DFT results

## α-cristobalite SiO2(101) with a single-silanol density of 4.9 nm⁻², reaction Zn-O-H* + Ti(OMe)4 → Zn-O-Ti(OMe)3* + MeOH (next cycle's ligand exchange; following O-H* + ZnMe2 → O-ZnMe* + CH4 and then O-ZnMe* + H2O → O-Zn(OH)* + CH4; the grafted Zn is bonded to one O and one OH of the surface), 1.63 nm² cell
rev-vdW-DF2//r²SCAN+rVV10 results
remark: not checked against measurements
adsorption energy before reaction (negative if bound): -1.53 eV
reaction energy (from the separated reactants to the separated products): -0.46 eV
reaction energy (from the separated reactants to the adsorbed products, before desorption): -1.23 eV
desorption energy of the gaseous product: 0.77 eV